{"compound": "GaAs/Al0.9375Ga0.0625As0.25P0.75, pseudomorphic on GaAs(001)", "method": "HSE06 with spin–orbit coupling", "conduction band lineup (Al0.9375Ga0.0625As0.25P0.75 measured from GaAs) [eV]": -0.212, "valence band lineup (GaAs measured from Al0.9375Ga0.0625As0.25P0.75) [eV]": 0.771, "computed bandgap of GaAs [eV]": 1.30, "computed bandgap of Al0.9375Ga0.0625As0.25P0.75 [eV]": 1.86}
{"compound": "ZnTe/Zn0.5Cd0.5Se on InP(001)", "method": "HSE06 with spin–orbit coupling", "conduction band lineup (Zn0.5Cd0.5Se measured from ZnTe) [eV]": -1.27, "valence band lineup (ZnTe measured from Zn0.5Cd0.5Se) [eV]": 1.00, "computed bandgap of ZnTe [eV]": 2.02, "computed bandgap of Zn0.5Cd0.5Se [eV]": 1.75}
{"compound": "In0.6875Al0.3125As0.4375P0.5625/In0.5Al0.4375Ga0.0625As, pseudomorphic on In0.875Al0.125P(110)", "method": "HSE06 with spin–orbit coupling", "conduction band lineup (In0.5Al0.4375Ga0.0625As measured from In0.6875Al0.3125As0.4375P0.5625) [eV]": -0.0649, "valence band lineup (In0.6875Al0.3125As0.4375P0.5625 measured from In0.5Al0.4375Ga0.0625As) [eV]": -0.175, "computed bandgap of In0.6875Al0.3125As0.4375P0.5625 [eV]": 1.59, "computed bandgap of In0.5Al0.4375Ga0.0625As [eV]": 1.35}
{"compound": "Ga0.8125Al0.1875As/MgS, pseudomorphic on Ge(110)", "method": "HSE06 with spin–orbit coupling", "remark": "this method failed a lab check: barrier for electrons", "conduction band lineup (MgS measured from Ga0.8125Al0.1875As) [eV]": 0.323}
{"compound": "In0.5625Al0.4375As/In0.5Al0.125Ga0.375As on InP(001)", "method": "HSE06 with spin–orbit coupling", "conduction band lineup (In0.5Al0.125Ga0.375As measured from In0.5625Al0.4375As) [eV]": -0.317, "valence band lineup (In0.5625Al0.4375As measured from In0.5Al0.125Ga0.375As) [eV]": -0.151, "computed bandgap of In0.5625Al0.4375As [eV]": 1.29, "computed bandgap of In0.5Al0.125Ga0.375As [eV]": 0.825}
{"compound": "In0.375Ga0.625As0.875Sb0.125/In0.6875Al0.3125As on InP(001)", "method": "HSE06 with spin–orbit coupling", "conduction band lineup (In0.6875Al0.3125As measured from In0.375Ga0.625As0.875Sb0.125) [eV]": 0.221, "valence band lineup (In0.375Ga0.625As0.875Sb0.125 measured from In0.6875Al0.3125As) [eV]": 0.281, "computed bandgap of In0.375Ga0.625As0.875Sb0.125 [eV]": 0.502, "computed bandgap of In0.6875Al0.3125As [eV]": 1.00}
{"compound": "Ge0.40625Si0.59375/Sn0.125Ge0.875, pseudomorphic on Ge(001)", "method": "HSE06 with spin–orbit coupling", "conduction band lineup (Sn0.125Ge0.875 measured from Ge0.40625Si0.59375) [eV]": 0.352, "valence band lineup (Ge0.40625Si0.59375 measured from Sn0.125Ge0.875) [eV]": -0.582, "computed bandgap of Ge0.40625Si0.59375 [eV]": 0.614}
{"compound": "Hg0.25Zn0.4375Cd0.3125Se/Mg0.4375Hg0.5625S, pseudomorphic on Zn0.6875Cd0.3125Se(110)", "method": "HSE06 with spin–orbit coupling", "conduction band lineup (Mg0.4375Hg0.5625S measured from Hg0.25Zn0.4375Cd0.3125Se) [eV]": -0.0707, "valence band lineup (Hg0.25Zn0.4375Cd0.3125Se measured from Mg0.4375Hg0.5625S) [eV]": 0.697, "computed bandgap of Hg0.25Zn0.4375Cd0.3125Se [eV]": 1.17, "computed bandgap of Mg0.4375Hg0.5625S [eV]": 1.80}
{"compound": "ZnTe0.375S0.625/Hg0.5Zn0.4375Mg0.0625S, pseudomorphic on MgS(001)", "method": "HSE06 with spin–orbit coupling", "conduction band lineup (Hg0.5Zn0.4375Mg0.0625S measured from ZnTe0.375S0.625) [eV]": -1.16, "valence band lineup (ZnTe0.375S0.625 measured from Hg0.5Zn0.4375Mg0.0625S) [eV]": 0.761, "computed bandgap of ZnTe0.375S0.625 [eV]": 2.03, "computed bandgap of Hg0.5Zn0.4375Mg0.0625S [eV]": 1.63}
{"compound": "Ba0.5Ca0.5Zr0.75Ge0.25O3/SrSnO3 on AgNbO3(001)", "method": "a dielectric-dependent hybrid with spin–orbit coupling", "remark": "this method failed a lab check: barrier for electrons", "conduction band lineup (SrSnO3 measured from Ba0.5Ca0.5Zr0.75Ge0.25O3) [eV]": -1.53}
{"compound": "Ge/Ge0.28125Si0.71875, pseudomorphic on Si0.90625Sn0.09375(110)", "method": "HSE06 with spin–orbit coupling", "conduction band lineup (Ge0.28125Si0.71875 measured from Ge) [eV]": -0.221, "valence band lineup (Ge measured from Ge0.28125Si0.71875) [eV]": 0.685, "computed bandgap of Ge [eV]": 0.535, "computed bandgap of Ge0.28125Si0.71875 [eV]": 1.00}
{"compound": "GaSb0.3125As0.6875/AlSb0.625As0.375, pseudomorphic on AlAs0.75Sb0.25(001)", "method": "HSE06 with spin–orbit coupling", "conduction band lineup (AlSb0.625As0.375 measured from GaSb0.3125As0.6875) [eV]": 0.311, "valence band lineup (GaSb0.3125As0.6875 measured from AlSb0.625As0.375) [eV]": 0.118, "computed bandgap of GaSb0.3125As0.6875 [eV]": 0.821, "computed bandgap of AlSb0.625As0.375 [eV]": 1.25}
{"compound": "Al0.75In0.25Sb/InSb0.625As0.375, pseudomorphic on InP0.5625Sb0.4375(001)", "method": "HSE06 with spin–orbit coupling", "remark": "a layer has next to no gap", "conduction band lineup (InSb0.625As0.375 measured from Al0.75In0.25Sb) [eV]": -1.14, "valence band lineup (Al0.75In0.25Sb measured from InSb0.625As0.375) [eV]": -0.229, "computed bandgap of Al0.75In0.25Sb [eV]": 1.35, "computed bandgap of InSb0.625As0.375 [eV]": -0.0229}
{"compound": "Ga0.875In0.125N/Al0.875In0.125N, pseudomorphic on GaN(0001)", "method": "HSE06 with spin–orbit coupling", "conduction band lineup (Al0.875In0.125N measured from Ga0.875In0.125N) [eV]": 0.987, "computed bandgap of Ga0.875In0.125N [eV]": 2.75, "computed bandgap of Al0.875In0.125N [eV]": 4.34}
{"compound": "Ga0.5In0.5P/In0.125Al0.6875Ga0.1875P, pseudomorphic on GaAs(001)", "method": "HSE06 with spin–orbit coupling", "conduction band lineup (In0.125Al0.6875Ga0.1875P measured from Ga0.5In0.5P) [eV]": -0.263, "valence band lineup (Ga0.5In0.5P measured from In0.125Al0.6875Ga0.1875P) [eV]": 0.252, "computed bandgap of Ga0.5In0.5P [eV]": 1.94, "computed bandgap of In0.125Al0.6875Ga0.1875P [eV]": 1.93}
{"compound": "CdSe0.8125S0.1875/In0.8125Ga0.1875P0.75Sb0.25, pseudomorphic on GaSb(110)", "method": "HSE06 with spin–orbit coupling", "remark": "this method failed a lab check: barrier for electrons", "conduction band lineup (In0.8125Ga0.1875P0.75Sb0.25 measured from CdSe0.8125S0.1875) [eV]": -0.00605}
{"compound": "AlAs0.8125Sb0.1875/AlAs on AlAs0.8125Sb0.1875(110)", "method": "HSE06 with spin–orbit coupling", "conduction band lineup (AlAs measured from AlAs0.8125Sb0.1875) [eV]": 0.0237, "valence band lineup (AlAs0.8125Sb0.1875 measured from AlAs) [eV]": 0.247, "computed bandgap of AlAs0.8125Sb0.1875 [eV]": 1.65, "computed bandgap of AlAs [eV]": 1.92}
{"compound": "Ge/Si0.03125Ge0.84375Sn0.125, pseudomorphic on Ge(001)", "method": "HSE06 with spin–orbit coupling", "conduction band lineup (Si0.03125Ge0.84375Sn0.125 measured from Ge) [eV]": -0.0509, "valence band lineup (Ge measured from Si0.03125Ge0.84375Sn0.125) [eV]": -0.229, "computed bandgap of Ge [eV]": 0.716, "computed bandgap of Si0.03125Ge0.84375Sn0.125 [eV]": 0.436}
{"compound": "Ga0.8125Al0.1875N/Ga0.875In0.125N, pseudomorphic on Ga0.8125Al0.1875N(10−10)", "method": "HSE06 with spin–orbit coupling", "conduction band lineup (Ga0.875In0.125N measured from Ga0.8125Al0.1875N) [eV]": -0.507, "computed bandgap of Ga0.8125Al0.1875N [eV]": 3.62, "computed bandgap of Ga0.875In0.125N [eV]": 2.83}
{"compound": "AlAs/AlAs0.75Sb0.25 on AlAs0.75Sb0.25(001)", "method": "HSE06 with spin–orbit coupling", "conduction band lineup (AlAs0.75Sb0.25 measured from AlAs) [eV]": 0.113, "valence band lineup (AlAs measured from AlAs0.75Sb0.25) [eV]": -0.286, "computed bandgap of AlAs [eV]": 1.79, "computed bandgap of AlAs0.75Sb0.25 [eV]": 1.62}
{"compound": "In0.375Al0.375Ga0.25As0.1875P0.6875Sb0.125/InP, pseudomorphic on InP(001)", "method": "HSE06 with spin–orbit coupling", "conduction band lineup (InP measured from In0.375Al0.375Ga0.25As0.1875P0.6875Sb0.125) [eV]": -0.435, "valence band lineup (In0.375Al0.375Ga0.25As0.1875P0.6875Sb0.125 measured from InP) [eV]": 0.302, "computed bandgap of In0.375Al0.375Ga0.25As0.1875P0.6875Sb0.125 [eV]": 1.52, "computed bandgap of InP [eV]": 1.38}
{"compound": "In0.1875Al0.8125As0.8125Sb0.1875/In0.25Al0.25Ga0.5P0.5625Sb0.4375, pseudomorphic on InP(001)", "method": "HSE06 with spin–orbit coupling", "conduction band lineup (In0.25Al0.25Ga0.5P0.5625Sb0.4375 measured from In0.1875Al0.8125As0.8125Sb0.1875) [eV]": -0.0263, "valence band lineup (In0.1875Al0.8125As0.8125Sb0.1875 measured from In0.25Al0.25Ga0.5P0.5625Sb0.4375) [eV]": -0.361, "computed bandgap of In0.1875Al0.8125As0.8125Sb0.1875 [eV]": 1.69, "computed bandgap of In0.25Al0.25Ga0.5P0.5625Sb0.4375 [eV]": 1.30}
{"compound": "Zn0.4375Mg0.5625S0.6875Te0.3125/ZnSe0.75S0.25, pseudomorphic on ZnSe(001)", "method": "HSE06 with spin–orbit coupling", "conduction band lineup (ZnSe0.75S0.25 measured from Zn0.4375Mg0.5625S0.6875Te0.3125) [eV]": -0.285, "valence band lineup (Zn0.4375Mg0.5625S0.6875Te0.3125 measured from ZnSe0.75S0.25) [eV]": 0.317, "computed bandgap of Zn0.4375Mg0.5625S0.6875Te0.3125 [eV]": 2.40, "computed bandgap of ZnSe0.75S0.25 [eV]": 2.43}
{"compound": "GaAs0.5625Sb0.4375/GaAs0.375Sb0.625 on InP(001)", "method": "HSE06 with spin–orbit coupling", "conduction band lineup (GaAs0.375Sb0.625 measured from GaAs0.5625Sb0.4375) [eV]": 0.109, "valence band lineup (GaAs0.5625Sb0.4375 measured from GaAs0.375Sb0.625) [eV]": -0.151, "computed bandgap of GaAs0.5625Sb0.4375 [eV]": 0.690, "computed bandgap of GaAs0.375Sb0.625 [eV]": 0.648}
{"compound": "InP0.875As0.125/Al0.5625In0.4375As, pseudomorphic on InP(001)", "method": "HSE06 with spin–orbit coupling", "conduction band lineup (Al0.5625In0.4375As measured from InP0.875As0.125) [eV]": 0.366, "valence band lineup (InP0.875As0.125 measured from Al0.5625In0.4375As) [eV]": -0.0726, "computed bandgap of InP0.875As0.125 [eV]": 1.23, "computed bandgap of Al0.5625In0.4375As [eV]": 1.53}
{"compound": "In0.75Al0.25As0.5Sb0.5/InSb0.625As0.375, pseudomorphic on InSb0.625As0.375(001)", "method": "HSE06 with spin–orbit coupling", "remark": "a layer has next to no gap", "conduction band lineup (InSb0.625As0.375 measured from In0.75Al0.25As0.5Sb0.5) [eV]": -0.258, "valence band lineup (In0.75Al0.25As0.5Sb0.5 measured from InSb0.625As0.375) [eV]": -0.100, "computed bandgap of In0.75Al0.25As0.5Sb0.5 [eV]": 0.331, "computed bandgap of InSb0.625As0.375 [eV]": -0.0267}
{"compound": "Si0.59375Ge0.34375Sn0.0625/Si0.71875Ge0.21875Sn0.0625, pseudomorphic on Si0.34375Ge0.65625(001)", "method": "HSE06 with spin–orbit coupling", "conduction band lineup (Si0.71875Ge0.21875Sn0.0625 measured from Si0.59375Ge0.34375Sn0.0625) [eV]": -0.113, "valence band lineup (Si0.59375Ge0.34375Sn0.0625 measured from Si0.71875Ge0.21875Sn0.0625) [eV]": 0.0601, "computed bandgap of Si0.59375Ge0.34375Sn0.0625 [eV]": 0.898, "computed bandgap of Si0.71875Ge0.21875Sn0.0625 [eV]": 0.846}
{"compound": "β-Al1.5In0.5O3/β-Al0.5Ga1.5O3 on β-Ga2O3(001)", "method": "a dielectric-dependent hybrid with spin–orbit coupling", "conduction band lineup (β-Al0.5Ga1.5O3 measured from β-Al1.5In0.5O3) [eV]": -0.394, "computed bandgap of β-Al1.5In0.5O3 [eV]": 6.11, "computed bandgap of β-Al0.5Ga1.5O3 [eV]": 5.39}
{"compound": "Cd0.375Zn0.625Se/ZnTe0.625S0.375, pseudomorphic on Cd0.375Zn0.625Se(001)", "method": "HSE06 with spin–orbit coupling", "conduction band lineup (ZnTe0.625S0.375 measured from Cd0.375Zn0.625Se) [eV]": 0.638, "valence band lineup (Cd0.375Zn0.625Se measured from ZnTe0.625S0.375) [eV]": -0.589, "computed bandgap of Cd0.375Zn0.625Se [eV]": 1.85, "computed bandgap of ZnTe0.625S0.375 [eV]": 1.90}
{"compound": "Cd0.1875Mg0.8125S0.6875Te0.3125/Hg0.375Zn0.0625Mg0.5625Se, pseudomorphic on Cd0.375Mg0.625Se(001)", "method": "HSE06 with spin–orbit coupling", "conduction band lineup (Hg0.375Zn0.0625Mg0.5625Se measured from Cd0.1875Mg0.8125S0.6875Te0.3125) [eV]": -1.05, "valence band lineup (Cd0.1875Mg0.8125S0.6875Te0.3125 measured from Hg0.375Zn0.0625Mg0.5625Se) [eV]": 0.198, "computed bandgap of Cd0.1875Mg0.8125S0.6875Te0.3125 [eV]": 2.54, "computed bandgap of Hg0.375Zn0.0625Mg0.5625Se [eV]": 1.69}
{"compound": "Ga0.875In0.125As/In0.375Al0.5Ga0.125P, pseudomorphic on GaAs(001)", "method": "HSE06 with spin–orbit coupling", "conduction band lineup (In0.375Al0.5Ga0.125P measured from Ga0.875In0.125As) [eV]": 0.246, "valence band lineup (Ga0.875In0.125As measured from In0.375Al0.5Ga0.125P) [eV]": 0.791, "computed bandgap of Ga0.875In0.125As [eV]": 1.09, "computed bandgap of In0.375Al0.5Ga0.125P [eV]": 2.13}
{"compound": "CdTe/Zn0.1875Cd0.4375Mg0.375Te, pseudomorphic on CdTe(001)", "method": "HSE06 with spin–orbit coupling", "conduction band lineup (Zn0.1875Cd0.4375Mg0.375Te measured from CdTe) [eV]": 0.364, "valence band lineup (CdTe measured from Zn0.1875Cd0.4375Mg0.375Te) [eV]": 0.204, "computed bandgap of CdTe [eV]": 1.27, "computed bandgap of Zn0.1875Cd0.4375Mg0.375Te [eV]": 1.83}